First-principles data

Sr3InAlSi2 (Imm2), (010) surface, 4.8 Å film / HSE12s / density of states within about 0.2 eV of the Fermi energy: 0.853 states/eV per atom
MgAu2Sn (Fm-3m), (1 1 0) face, 4.8 Å slab / r2SCAN+SOC / density of states within about 0.2 eV of the Fermi energy: 0.339 states/eV per atom
Sc3Pt2Sn3 (P-62m), (10-10) face, 19.3 Å slab / hybrid DFT (HSE06) / E_vac − EF: 3.9 eV
Cs2BeO2 (C2/m), (010) surface, 8.8 Å film / HSEsol / theoretical smallest direct gap: 2.996 eV
Nb2Co8NiAl (P3m1) / DFT (PBEsol) / density of states within about 0.4 eV of the Fermi energy: 1.371 states/eV per atom / spin polarisation in the vicinity of the Fermi level: -11.07 % / largest local magnetic moment (spin contribution): 1.119 Bohr magnetons
γ′-Ni3Al (Pm-3m), Pt substituting for Ni, 1 in 24 / r2SCAN+rVV10 / substitution energy: -0.5 eV
Fe11Si (Cmmm), (0 1 0) face, 17.7 Å slab / DFT (PBEsol) / magnetic moment: 1.9 μB per atom
CsSnSb (P6_3mc) / DFT (PBEsol) (remark: doubtful) / mean clamped-ion dielectric constant: 12.19 / n_avg (long-wavelength limit, mean over directions): 3.491
ordered Mg0.5Zn0.5S (Pmc2_1), (0 1 0) face, 13.5 Å slab / PBEsol+D3 / conduction band minimum below the vacuum level: 3.5 eV
Fe4PdNi5 (Pmmm) / SevenNet-l3i5 (machine-learned potential) / softest optical mode frequency at q = 0 (negative if unstable): 44.76 cm⁻¹
TiW2 (I4/mmm), (0 0 1) face, 9.5 Å slab / rev-vdW-DF2 / density of states within about 0.2 eV of the Fermi energy: 1.613 states/eV per atom
RbNaCdO2 (C2/c) / DFT (LDA) / theoretical electronic band gap: 1.1 eV
Ag2CdSnSSe3 (Cm), Cr substituting for Sn, 1 in 4 / DFT (r2SCAN) / net spin magnetic moment per cell: 2 Bohr magnetons / largest local magnetic moment (spin contribution): 2.291 Bohr magnetons
MoIr2Co (I4/mmm), (1 0 0) face, 3.8 Å slab / DFT (r2SCAN) (remark: doubtful) / spin polarisation in the vicinity of the Fermi level: 18.76 %
Sc5ZrRu6 (C2/m), Ta on the Sc site (site 3 of 3), sublattice concentration 1/10 / MACE-MPA-0 (machine-learned potential) / substitution energy: -0.8 eV
Ti4Ir7Ge6 (Im-3m), neutral Ge-on-Ir antisite (6-fold site), 34-atom cell / r2SCAN+D3(BJ) / density of states within about 0.4 eV of the Fermi energy: 0.656 states/eV per atom